Crystal	Space group	System	Functional	Theoretical largest spacing between adjacent energy levels near the Fermi level [eV]	Theoretical HOMO-LUMO energy gap ΔE<sub>HL</sub> [eV]
Cd<sub>4</sub>S<sub>3</sub>Se<sub>3</sub>Zn<sub>2</sub>	Cm, No. 8	neutral selenium monovacancy (site 1 of 3), 36-atom cell	DD-r²SCANH	2.767	2.767